First-principles data

DFT-r2SCAN predicts that In_Al in hcp Al (1.39% In-doped) (remark: doubtful: the k-mesh, or the interpolation on it, may be too coarse) has an a-axis length of 2.832 Å, a c of 4.670 Å, a mean dopant-site bond length (CN = 12) of 2.925 Å and a change in cell volume per atom of 1.365 %.